Calculated properties

We ran HSE on Nb9SeS8 (Cc, monoclinic) (intermediate pair) and found that its density of states within about 0.4 eV of the Fermi level is 0.518 states/eV per atom.